Computed values

Q: What does optB88-vdW//rev-vdW-DF2 give for Al(CH3)2* + TaBr5* -> Al(CH3)2Br* + TaBr4* on Al-terminated Al3Ta (110) (remark: this method puts whole depositions too far uphill)?
A: The Δ_rE for separately adsorbed species is -1.50 eV.

Q: What does rev-vdW-DF2 give for Cl on S's site beside Cl on S's site across the layer in free-standing monolayer 2H-MoS2 (remark: not checked against measurements)?
A: The neutral formation energy from Cl2 gas and α-S is 2.07 eV.